First-principles data

the exchange reaction ReF6(g) + SiH2Cl2(g) → ReClF5(g) + SiH2ClF(g) was studied in transition-state theory with Eckart tunneling on PBE0-D3(BJ)//ωB97X-D3(BJ) (remark: not checked against measurements; strong spin-orbit coupling is left out), where its log10 of the high-pressure-limit rate constant (cm³ molecule⁻¹ s⁻¹) at 100 °C equals -30.4, its log10 of the high-pressure-limit rate constant (cm³ molecule⁻¹ s⁻¹) at 200 °C equals -27.2, its log10 of the high-pressure-limit rate constant (cm³ molecule⁻¹ s⁻¹) at 300 °C equals -25.0 and its log10 of the high-pressure-limit rate constant (cm³ molecule⁻¹ s⁻¹) at 400 °C equals -23.5.